First-principles data

When Cu<sub>2</sub>MgSe<sub>3</sub>SiTe (space group Cm) is calculated with HISS, the theoretical smallest direct gap is 2.256 eV and the hole mass (harmonic mean over directions) is 0.434 m_e. When the (010) surface of FMoNaO<sub>3</sub> (space group P2<sub>1</sub>/m) (3.7 Å slab) is calculated with HSE06@PBE, the theoretical smallest direct gap is 5.722 eV. We ran DFT-PBEsol on the (010) surface of As<sub>2</sub>Ga<sub>5</sub>PSb<sub>2</sub> (space group Cm) (6.1 Å slab) (remark: doubtful: the gap is so narrow that the bands may be crossed or inverted) and found that its theoretical smallest direct gap is 0.318 eV. We ran hybrid DFT (HSE06) on the (101) surface of Br<sub>2</sub>Cl<sub>4</sub>K<sub>2</sub>S (space group I4/m) (11.3 Å slab) and found that its theoretical smallest direct gap is 2.804 eV.